Computed values

Calculations on In2GaSb3 in I-4m2 with rSCAN (remark: doubtful: it includes the strain energy of another functional's geometry) yield a formation energy of -0.22 eV per atom. Calculations on CoFe in P4/nmm with PBEsol yield a formation energy of 0.05 eV per atom. Calculations on CuGaTi2S6 in P4/mmm with PBE yield a formation energy of -0.35 eV per atom. Calculations on ReSnTe4 in P3m1 with rev-vdW-DF2 yield a formation energy of 0.16 eV per atom.